Simulation summary

tetragonal barium copper scandium oxide (Ba3Cu3Sc4O12) (I4/mcm, No. 140), (100) slab, outermost layer 2 O, subsurface Cu, from the bulk band edges / r2SCAN / conduction band minimum below the vacuum level 4.45 eV
rhombohedral calcium vanadium oxide (CaVO2) (R-3m, No. 166), (21-34) slab, outermost layer CaVO2, subsurface CaVO2, from the bulk band edges / r2SCAN+U / conduction band minimum below the vacuum level -0.05 eV
inverse spinel zinc orthostannate (P4122, No. 91), (100) slab, outermost layer half a plane of Zn2O4, subsurface ZnSn, from the bulk band edges / r2SCAN / conduction band minimum below the vacuum level 4.30 eV; vs expt.: Zn2SnO4 (Fd-3m): electron affinity 4.33 eV
monoclinic Cd2Si2AsP3 (C2, No. 5), (11-1) slab, outermost layer P, subsurface Si, from the bulk band edges / HSE06 / conduction band minimum below the vacuum level 3.80 eV
cubic ZrCoBi intermetallic (F-43m, No. 216), (100) slab, outermost layer half a plane of Co, subsurface ZrBi, from the bulk band edges / HSE06 / conduction band minimum below the vacuum level 2.84 eV
trigonal ordered CrSe0.5S1.5 (P3m1, No. 156), (0001) slab, outermost layer S, subsurface Cr and Se, from the bulk band edges / HSE06 / conduction band minimum below the vacuum level 6.35 eV
tetragonal magnesium zinc beryllium oxide (MgZn2BeO4) (I-42m, No. 121), (110) slab, outermost layer MgBeO2, subsurface O, from the bulk band edges / r2SCAN / conduction band minimum below the vacuum level 3.18 eV
monoclinic silver zinc gallium selenide (AgZnGaSe3) (Cm, No. 8), (010) slab, outermost layer AgZnGaSe3, subsurface AgZnGaSe3, from the bulk band edges / HSE06 / conduction band minimum below the vacuum level 4.51 eV
tetragonal niobium vanadium oxide (Nb2VO6) (P42/mnm, No. 136), (110) slab, outermost layer 3 O, subsurface Nb4V2O6, from the bulk band edges / HSE06 / conduction band minimum below the vacuum level 4.01 eV
BaV2O6 (C2/m), (20-1) surface, ending in O over V, from the bulk band edges / r2SCAN / conduction band minimum below the vacuum level 5.36 eV
tetragonal titanium platinum aluminum antimonide (Ti2Pt2AlSb) (I-42d, No. 122), (001) slab, outermost layer half a plane of Pt, subsurface Ti2AlSb, from the bulk band edges / HSE06 / conduction band minimum below the vacuum level 3.42 eV
BaMg2F6 (P4/mmm), (100) surface, ending in BaF2 over Mg2F4, from the bulk band edges / r2SCAN / conduction band minimum below the vacuum level -0.75 eV